Simulation summary

| compound | system | functional | remark | isotropic ¹¹⁹Sn hyperfine coupling constant A_iso [MHz] | anisotropic part (A∥ − a)/2 of the ¹¹⁹Sn hyperfine interaction [MHz] |
|---|---|---|---|---|---|
| cassiterite (SnO2) | Al–In defect pair (Al_{Sn}–In_{Sn}), charge -1, spin 1/2, about Cs symmetry, nucleus: Sn with 6 O at 2.06 to 2.10 Å, 3.56 Å from the atom with the most spin | r2SCAN on HSE06 geometries | the isotropic part lacks core polarization | 39.7 | -0.42 |